Calculated properties

compound & space group & system & functional & remark & result \\
\hline
Sr$_{2}$NiCu$_{3}$Si$_{2}$ & P3m1, trigonal & neutral interstitial boron (B$_\text{i}$), 32 atoms/cell & BEEF-vdW & - & DOS within ~0.4 eV of E$_{F}$ 0.392 states/eV per atom \\
ordered Sn$_{0.4375}$Si$_{0.0625}$Ge$_{0.5}$ & Cm, monoclinic & neutral germanium vacancy defect (VGe) (site 5 of 8), 48 atoms/cell & HSE06 & doubtful: a label or description may not fit the structure that was computed & DOS within ~0.4 eV of E$_{F}$ 0.151 states/eV per atom \\
Ga$_{4}$Al$_{4}$ON$_{7}$ & Cm, monoclinic & far configuration & PET-OMat-S (machine-learned potential) & - & energy of the pair relative to the two isolated defects 2.000 eV \\
(100) monoclinic InSeO3F surface & P2_1/m & 8.4-Å-thick slab & HSE06 & - & conduction band minimum below the vacuum level 4.44 eV \\